DFT results

With DFT (PBE), we obtain for CuRuLa2Sb4 [#115] (+0.5% equibiaxial strain in (100)) a density of states within about 0.2 eV of the Fermi energy of 0.741 states/eV per atom, a spin polarization around the Fermi energy of 1.40 %, a maximum atom-resolved spin moment of 0.221 μ_B, an E_strain of 0.370 meV atom⁻¹ and an average in-plane stress (tensile positive) of 0.467 GPa.

Calculations on PtCuSn2 [Pnnm] (+1.5% biaxial strain in the (001) plane) with DFT (PBE) yield a density of states within about 0.2 eV of the Fermi energy of 0.389 states/eV per atom and an E_strain of 3.371 meV atom⁻¹.

With DFT (PBEsol), we obtain for PbCrO4 [#65] an enthalpy of formation of -1.34 eV atom⁻¹. In experiments on PbCrO4 (P21/c), the formation enthalpy is -930.9 kJ/mol (298.15 K).

Calculations on Sn4C9Si3 [P3m1] with r2SCAN+SOC yield a density of states within about 0.4 eV of the Fermi energy of 0.150 states/eV per atom.